Calculated properties

With r2SCAN+rVV10, we obtain for the band of the antisymmetric B-H stretch of BH3 bonded to Si (2 modes per cell) at the reacting site after the step B2H6(g) → BH3* + BH3(g) (at an adatom and the nearest rest atom (bare Si and bare Si)) on clean Si(111)-2×2 with adatoms (1.5 nm² per periodic cell) (remark: the product may have lower forms) an intensity-weighted average harmonic wavenumber of 2439 cm-1, a Morse-estimated fundamental ν_01 of 2332 cm-1 and a harmonic frequency with H replaced by D of 1814 cm-1. With HISS, we obtain for a C dopant on an O site (C(O)) in quartz (silicon(IV) oxide) (P3₂21, #154) (spin-polarized, total moment 0 μB at charge state +2 and 1 μB at charge state +1) (remark: one charge is never the lowest (negative U); this method missed its lab check) a transition level ε(+/2+) measured from the VBM of 2.83 eV and a transition level ε(+/2+) measured down from the CBM of 6.15 eV. Calculations on the gas-phase formation of Sn(SiH₃)(CH₃)₃ and CH₄ from Sn(CH₃)₄ and SiH₄ by silylation with r2SCAN-D4//ωB97X-D3(BJ) (remark: not checked against measurements) yield a singlet TS enthalpy relative to isolated reactants (T = 298 K) of 246.3 kJ/mol. Calculations on the dissociation step *CH₃NH → *CH₃ + *NH on the (100) facet of CoSi terminated by both Co and Si with harmonic transition-state theory on optB88-vdW//rev-vdW-DF2 (remark: the same calculation in rev-vdW-DF2 missed its lab check on barriers) yield a log10 k_fwd (s⁻¹) at 200 °C of -5.3, a log10 k_fwd (s⁻¹) at 300 °C of -2.0, a log10 k_fwd (s⁻¹) at 400 °C of 0.3 and a log10 of the site-normalized backward rate constant in s⁻¹ at unit coverages, 300 °C of -1.4. With harmonic transition-state theory on RPBE//rev-vdW-DF2, we obtain for the reaction Ru(CH2CHCH2)(CH2CHCH)(cod)* → Ru(CH2CHCH2)(cod)* + CH2CHCH* on Ru(0001) (cod: 1,5-cyclooctadiene) a log10 k_fwd (s⁻¹) at 200 °C of 8.5, a log10 k_fwd (s⁻¹) at 300 °C of 9.4, a log10 k_fwd (s⁻¹) at 400 °C of 10.1 and a log10 of the site-normalized backward rate constant in s⁻¹ at unit coverages, 300 °C of 6.0. Calculations on an unsupported 5-cation-layer Hf₀.₅Zr₀.₅O₂ (010) slab cleaved from the monoclinic P21/c phase (bare, with alternating planes of hafnium and zirconium) with one-shot HSE06 on r2SCAN+rVV10 orbitals and geometries (remark: not checked against measurements; it may have no barrier to the lower form; only metastable; the k-mesh can miss a band edge) yield a depth of the valence band maximum below the higher of the two surface vacuum levels of 8.54 eV, an IP (surface with the lower vacuum level) of 8.36 eV, an electron affinity χ on the side with the higher vacuum level of 3.59 eV, a lower-vacuum-level-side electron affinity of 3.41 eV and a computed band gap E_g (counting any surface states) of 4.95 eV. Calculations on the gas-phase reaction BiMe3 + H2O → BiMe2(OH) + CH4 with r2SCAN-D4//PBE0-D3(BJ) (remark: not checked against measurements) yield a reaction enthalpy at 298 K of -44.7 kJ/mol. Calculations on the gas-phase ion-pair formation e⁻ + AlMeBr2 → AlBr2⁻ + CH3⁺ + e⁻ with ωB97M-V//ωB97X-D3(BJ) (remark: not checked against measurements) yield a thermochemical threshold at 0 K of 10.73 eV. Calculations on an N vacancy near the interface of Si3N4 on the polar faces of GaN (1.5 Å into the amorphous Si3N4 from interface 1, the Ga face, (0001), of GaN against Si3N4, at a site bonded to 1 Ga + 2 Si) with TASK (remark: one site in one model; the defect moves or rebonds away from this site; the same calculation in HSE06 missed its lab check) yield an effective correlation energy U_eff at charge state 0 of -0.77 eV. With HSE06, we obtain for an O-vacancy defect near the Hf₀.₅Zr₀.₅O₂(100) (orthorhombic)/Al₂O₃ (amorphous) interface (0.0 Å into the amorphous Al2O3 from interface 1, total charge 0, reaction: among the atoms of the O vacancy + H2, a step that breaks Al-H and Al-H and forms Zr-H and Hf-H) (remark: one path at one site in one model; a more direct path may be much lower; a higher saddle may be missing; more than one step, with one saddle converged; not checked against measurements) an E_a,fwd of 1.08 eV. With harmonic transition-state theory on rev-vdW-DF2, we obtain for CH₃CHO* → CH₃CO* + H* on Ni/Si-terminated NiSi(111) (remark: this method missed its lab check on barriers) a log10 k_fwd (s⁻¹) at 200 °C of 6.5, a log10 k_fwd (s⁻¹) at 300 °C of 7.6, a log10 k_fwd (s⁻¹) at 400 °C of 8.4, a log10 of the site-normalized backward rate constant in s⁻¹ at unit coverages, 300 °C of 5.7 and a log₁₀ of the surface reaction probability per collision from the gas phase at 300 °C of 0.0. Calculations on a native O interstitial (Oᵢ) in hafnium dioxide (Pca2₁, #29) (charge -1, spin 1/2, about C1 symmetry, nucleus: Hf with 8 O at 2.05 to 2.32 Å, 4.31 Å from the atom with the most spin) with r2SCAN on HSE06 geometries (remark: this charge is never the stable one; the electron may be partly the host's own; the isotropic part lacks core polarization) yield an A_iso(¹⁷⁷Hf) of 8.98 MHz and a ¹⁷⁷Hf anisotropic hyperfine parameter b (A∥ = a + 2b) of 3.90 MHz. Calculations on the aqueous cleavage of the In-O bond of In(OH)2(H2O)-OSn(OH)3 (a cluster model of an oxide of In, Ga, Zn or Sn, such as IGZO or ITO) by H2O2 (keeping its O-O bond) (3 further explicit waters, etchant at 1 mol/L, a path on which the metal first binds the new group) with ωB97M-V/C-PCM//B3LYP-D4 (remark: this method missed its lab check; the change with temperature is unreliable; the metal has fewer neighbors than in many solids, so may react far more easily than its film; the metal may hold too few waters; ωB97M-V's barriers on metals are below measured ones; forms with a further bridge, which can be much lower, were left out) yield a common logarithm of the transition-state theory (TST) rate per bond per second in 1 molar etchant at 80 °C of 4.8. Calculations on the gas-phase dissociation Si(OMe)3(StBu)⁺ → Si(OMe)3 + StBu⁺ (rearranged) with ωB97M-V//ωB97X-D3(BJ) (remark: not checked against measurements) yield a dissociation energy at 0 K of 2.19 eV. With RPBE//r2SCAN+rVV10, we obtain for the removal of one surface atom as Cu(g) on initially bare Cu(100), after adsorbing 1.0 I per nm² (1.01 nm² cell) (remark: not checked against measurements; an upper bound) an energy cost of removal at the easiest site found, with any ligands abstracted from the surface of 3.35 eV. With r2SCAN+rVV10, we obtain for a C atom (bonded to O and 2 C) of intact adsorbed acetylacetone (enol) on pristine TiN(100) (areal coverage of 0.86 per square nanometer) a bonded C–O distance of 1.35 angstrom, a lower end of the C–C bond-length range of 1.37 angstrom, a maximum C–C bond length of 1.50 angstrom and a height above the topmost non-hydrogen atom of the adsorbate-free surface of 2.4 angstrom.